First-principles data

| compound | space group | system | method | remark | change in the work of rigid separation from the pure host value, per tungsten atom [eV] | maximum traction under rigid separation (estimated at the r2SCAN peak-traction opening) [GPa] | relative change in cohesive strength vs. the pure crystal (estimated at the r2SCAN peak-stress separation) [%] |
|---|---|---|---|---|---|---|---|
| cubic Rh | Fm3̄m | (111) cleavage through a layer of substitutional W on Rh sites, Γ_W = 4.0 nm⁻² (1 per 4 primitive 2D cells), cell charge q = 0, cleaved between atomic planes spaced by 2.19 Å | r2SCAN+rVV10 on r2SCAN geometries | not checked against measurements; r2SCAN probably overstates the clean faces' magnetism | 0.77 | 40.0 | 7.8 |